crystal, space group, theory, remark, enthalpy of mixing ΔH_mix from the Pm end members Cd4SSe3 and Hg4SSe3 [meV per atom]
ordered Cd0.5Hg0.5S0.25Se0.75, Pm, WC, doubtful: it includes the strain energy of another functional's geometry, 3.363